{"compound": "SrCa2MgAu4", "space_group": "#166", "system": "(10-10) surface, 7.2 Å thick layer", "method": "DFT (r2SCAN)", "remark": "doubtful", "density of electronic states g(E) within roughly 0.2 eV on either side of the Fermi level [states/eV per atom]": 0.521}
{"compound": "BaAu2", "space_group": "I41/amd", "system": "(110) surface, 4.7 Å film", "method": "DFT (r2SCAN)", "remark": "doubtful: the k-mesh, or the interpolation on it, may be too coarse", "density of electronic states g(E) within roughly 0.2 eV on either side of the Fermi level [states/eV per atom]": 0.223}
{"compound": "CoPt3", "space_group": "#123", "system": "(110) surface, 3.8 Å thick layer", "method": "DFT (LDA)", "density of electronic states g(E) within roughly 0.2 eV on either side of the Fermi level [states/eV per atom]": 1.822, "spin polarisation near the Fermi level [%]": -29.74, "maximum local spin moment [Bohr magnetons]": 2.045}
{"compound": "Sn3P4", "space_group": "#166", "method": "AM05", "density of electronic states g(E) within roughly 0.2 eV on either side of the Fermi level [states/eV per atom]": 0.244}
{"compound": "CaYPt4Sn2", "space_group": "#187", "system": "(11-20) surface, 4.5 Å thick layer", "method": "r²SCAN+SOC", "remark": "doubtful", "density of electronic states g(E) within roughly 0.2 eV on either side of the Fermi level [states/eV per atom]": 0.557}
{"compound": "Mo2PtPd6", "space_group": "#12", "system": "(001) surface, 11.6 Å thick layer", "method": "TM", "density of electronic states g(E) within roughly 0.2 eV on either side of the Fermi level [states/eV per atom]": 1.130}
{"compound": "CaPtCuGa2", "space_group": "I-4m2", "system": "(100) surface, 6.2 Å film", "method": "vdW-DF-cx", "density of electronic states g(E) within roughly 0.2 eV on either side of the Fermi level [states/eV per atom]": 0.479}
{"compound": "Ca2AlF8", "space_group": "#12", "system": "(100) surface, 8.8 Å thick layer", "method": "DFT (PBEsol)", "density of electronic states g(E) within roughly 0.2 eV on either side of the Fermi level [states/eV per atom]": 0.937}
{"compound": "PdCo2NiGe2", "space_group": "#156", "system": "(11-20) surface, 4.0 Å thick layer", "method": "PBEsol+SOC", "density of electronic states g(E) within roughly 0.2 eV on either side of the Fermi level [states/eV per atom]": 0.999, "maximum local spin moment [Bohr magnetons]": 1.560, "largest magnitude of the atomic orbital moment μL [Bohr magnetons]": 0.083}
{"compound": "alpha-Nb3Br8", "system": "2D slab, thickness 1 layer", "method": "r²SCAN+D3(BJ)-ATM", "density of electronic states g(E) within roughly 0.2 eV on either side of the Fermi level [states/eV per atom]": 0.507}
{"compound": "Nb3IrPt2", "space_group": "P4/mmm", "method": "hybrid DFT (HSE06)", "density of electronic states g(E) within roughly 0.2 eV on either side of the Fermi level [states/eV per atom]": 0.513}
{"compound": "PtPd5", "space_group": "P-6m2", "system": "(11-20) surface, 6.8 Å film", "method": "DFT (PBEsol)", "density of electronic states g(E) within roughly 0.2 eV on either side of the Fermi level [states/eV per atom]": 2.078}
{"compound": "LaRuGe3", "space_group": "#107", "method": "r²SCAN+SOC", "density of electronic states g(E) within roughly 0.2 eV on either side of the Fermi level [states/eV per atom]": 0.378}
{"compound": "Mo2Co3Si4", "space_group": "Imm2", "system": "(010) surface, 17.3 Å film", "method": "DFT (r2SCAN)", "density of electronic states g(E) within roughly 0.2 eV on either side of the Fermi level [states/eV per atom]": 0.388}
{"compound": "VAgAl2", "space_group": "#123", "system": "(110) surface, 5.8 Å thick layer", "method": "DFT (r2SCAN)", "remark": "doubtful", "density of electronic states g(E) within roughly 0.2 eV on either side of the Fermi level [states/eV per atom]": 0.527, "spin polarisation near the Fermi level [%]": -11.50, "maximum local spin moment [Bohr magnetons]": 2.019}
{"compound": "Au2AgZn", "space_group": "R-3m", "system": "(11-20) surface, 13.1 Å film", "method": "vdW-DF-cx", "density of electronic states g(E) within roughly 0.2 eV on either side of the Fermi level [states/eV per atom]": 0.275}
{"compound": "IrRh", "space_group": "#59", "method": "v2-sregTM", "density of electronic states g(E) within roughly 0.2 eV on either side of the Fermi level [states/eV per atom]": 1.095}
{"compound": "Sc3Ir2Ni", "space_group": "#123", "method": "DFT (r2SCAN)", "density of electronic states g(E) within roughly 0.2 eV on either side of the Fermi level [states/eV per atom]": 0.420}
{"compound": "Zr2Ti3Ge4", "space_group": "#14", "system": "(010) surface, 6.9 Å thick layer", "method": "DFT (PBEsol)", "density of electronic states g(E) within roughly 0.2 eV on either side of the Fermi level [states/eV per atom]": 0.956}
{"compound": "Mg2In7", "space_group": "#162", "system": "(0001) surface, 7.3 Å thick layer", "method": "WC", "remark": "doubtful: the k-mesh, or the interpolation on it, may be too coarse", "density of electronic states g(E) within roughly 0.2 eV on either side of the Fermi level [states/eV per atom]": 0.553}
{"compound": "Zr3RuFe2", "space_group": "P4/mmm", "system": "(101) surface, 9.0 Å film", "method": "hybrid DFT (HSE06)", "density of electronic states g(E) within roughly 0.2 eV on either side of the Fermi level [states/eV per atom]": 0.419, "spin polarisation near the Fermi level [%]": -2.57, "maximum local spin moment [Bohr magnetons]": 2.526}
{"compound": "LaNiAs2", "space_group": "#129", "system": "(100) surface, 7.9 Å thick layer", "method": "hybrid DFT (HSE06)", "density of electronic states g(E) within roughly 0.2 eV on either side of the Fermi level [states/eV per atom]": 0.442}
{"compound": "Y2GaTe", "space_group": "#63", "method": "DFT (r2SCAN)", "density of electronic states g(E) within roughly 0.2 eV on either side of the Fermi level [states/eV per atom]": 0.599}
{"compound": "SrMg2Zn2", "space_group": "#139", "system": "(100) surface, 13.3 Å thick layer", "method": "TM", "density of electronic states g(E) within roughly 0.2 eV on either side of the Fermi level [states/eV per atom]": 0.647}